Computed values

methylated amorphous SiO2 (a model of SiOCH), with 2.8 Si-CH3 and 1.4 OH per nm², carrying the product of O-H* + Mo(MeCp)(CO)2(NO) → O-Mo(CO)2(NO)* + MeCpH, reaction Mo(CO)2(NO)* + H2 → Mo(CO)(NO)(H2)* + CO, 1.45 nm² supercell, gas pressure 10 Pa by transition-state theory on HSE06-D3(BJ)//r2SCAN+rVV10 (remark: not checked against measurements; a lower path may exist; one patch of a glass that a learned potential made; the slab may have a lower form) → Arrhenius activation energy for reaction from the adsorbed state (250 °C) 1.81 eV, base-10 logarithm of the unimolecular rate constant from the adsorbed state in s⁻¹ at 250 °C -4.5, log10(k_rev/s⁻¹) at 250 °C 4.9, log10 of the probability of reaction per gas-surface collision at 250 °C -19.4
bare Ru(0001), reaction [C4H9S]* + Si(OH)(OtBu)3 → OH* + [C4H9S]Si(OtBu)3 (Si(OH)(OtBu)3 = tris(tert-butoxy)(hydroxy)silane) at a full inhibitor layer of butanethiol (bound by BuSH → C4H9S* + ½ H2; 5.7 per nm²), less one molecule per cell,, 1.57 nm² cell by r2SCAN+rVV10 (remark: not checked against measurements; a surface atom is drawn up, over an unknown barrier; an inhibitor lifts off the surface, over an unknown barrier; from a constrained structure, not a true saddle) → saddle-point energy relative to the isolated reactants 6.75 eV, energy barrier with respect to the adsorbed state 7.48 eV